Formula, Symmetry, Case, Functional, Result
CaFeO2, "P-421m, tetragonal", 300 K, r2SCAN+U, cutoff frequency for 50% of the phonon heat transport in 100 nm grains 108 cm-1; cutoff frequency for 90% of the phonon heat transport in 100 nm grains 287 cm-1
Pr5As2O10Cl, "C2/m, monoclinic", -, r²SCAN, shortest As–O distance 1.76 Å; shortest Pr–O distance 2.32 Å; shortest O–Cl distance 3.29 Å
La4Cu4O4SeS3, "P4mm, tetragonal", -, r²SCAN, lattice vibrational free energy at 50 K 37 meV per atom; lattice vibrational free energy at 100 K 33 meV per atom; lattice vibrational free energy at 200 K 14 meV per atom; lattice vibrational free energy at 298 K -15 meV per atom; lattice vibrational free energy at 600 K -144 meV per atom; lattice vibrational free energy at 1000 K -374 meV per atom
Sr3Cr2Ge3O12, "Ia-3d, cubic", 600 K, r2SCAN+U, median phonon MFP for thermal transport 41 nm; median speed of heat-carrying phonons 3.5 km s⁻¹; median relaxation time τ of the heat carriers 11 ps
BaYAuSe3, "Cmcm, orthorhombic", hole-type charge carriers, r2SCAN+SOC, 900 K Seebeck coefficient when doped to 1e+18 carriers per cubic centimeter 630 uV/K; 900 K Seebeck coefficient when doped to 1e+19 carriers per cubic centimeter 433 uV/K; 900 K Seebeck coefficient when doped to 1e+20 carriers per cubic centimeter 248 uV/K; 900 K Seebeck coefficient when doped to 1e+21 carriers per cubic centimeter 105 uV/K
lithium niobate-type magnesium metatitanate, -, O 1s XPS peak, HSE06, binding energy below the valence band edge 526.09 eV
AgCdInS3, "Cm, monoclinic", -, r2SCAN+rVV10 and r2SCAN, conduction-band Fröhlich electron–phonon coupling constant 0.387; electron-polaron binding energy Eb 13 meV; electron polaron effective mass 0.14 mₑ; αh 1.30; stabilisation energy of the hole polaron 45 meV; average ħω_LO 33 meV
LaCuO2, P63/mmc, at 600 K, r²SCAN, lattice contribution to the thermal conductivity 5.7 W m⁻¹ K⁻¹; κ_lat without phonon-isotope scattering 5.7 W m⁻¹ K⁻¹; lattice thermal conductivity including grain-boundary scattering (100 nm grains) 3.5 W m⁻¹ K⁻¹; lattice thermal diffusivity 2.6 mm²/s; isochoric heat capacity per unit volume 2.18 MJ/(m³ K); heat-capacity-weighted anharmonic linewidth (% of frequency) 6.0